Simulation summary

With DFT (r2SCAN), we obtain for the (0001) face of Sc3CN in P3m1 a surface formation energy of 1.3 J/m2.
With r2SCAN+rVV10, we obtain for the (010) face of LiIn3GaP3TeS in Imm2 a surface formation energy of 0.7 J/m2.
Calculations on the (100) face of BaGa2SiS6 in P1 with DFT (r2SCAN) (remark: may be polar) yield a surface formation energy of 0.5 J/m2.
Calculations on the (10-10) surface of CsFeF6 in R-3 with DFT (r2SCAN) (remark: perhaps lowered by a distortion) yield a surface formation energy of 0.1 J/m2.
With DFT (r2SCAN), we obtain for the (01-11) face of LiGa7N7H in P3m1 (remark: may be polar) a surface formation energy of 1.8 J/m2.
With r2SCAN+U, we obtain for the (111) face of ErZrRu2 intermetallic in Fm-3m a surface formation energy of 2.3 J/m2.
Calculations on the (10-13) surface of ZrPt3 in P63/mmc with r2SCAN+rVV10 yield a surface formation energy of 2.4 J/m2.
With DFT (r2SCAN), we obtain for the (10-1) surface of Ni8BeGe3 in Pm (no spin) a surface formation energy of 1.9 J/m2.
Calculations on the (031) face of lutetium titanium tantalum oxide (LuTiTaO6) in P21/c with DFT (r2SCAN) yield a surface formation energy of 1.3 J/m2.
With DFT (r2SCAN), we obtain for the (10-14) face of Ta2NiBe3 intermetallic in R-3m a surface formation energy of 2.9 J/m2.
Calculations on the (0001) face of beryllium silicide (Be3Si2) in P-3 with DFT (r2SCAN) yield a surface formation energy of 1.1 J/m2.
With r2SCAN+rVV10, we obtain for the (105) surface of Ca2BeH2F4 in I-42m (remark: perhaps lowered by a distortion) a surface formation energy of 0.4 J/m2.
Calculations on the (111) face of PtBe2Al intermetallic in Fm-3m with DFT (r2SCAN) (remark: perhaps lowered by a distortion) yield a surface formation energy of 1.1 J/m2.
With DFT (r2SCAN), we obtain for the (010) face of vigezzite (CaNb2O6) a surface formation energy of 0.9 J/m2.
With DFT (r2SCAN), we obtain for the (001) face of palladium titanium oxide (PdTi3O7) in P21/m a surface formation energy of 0.5 J/m2.
Calculations on the (001) face of ordered Zr0.75Ti0.25O2 in P1 with DFT (r2SCAN) yield a surface formation energy of 1.2 J/m2.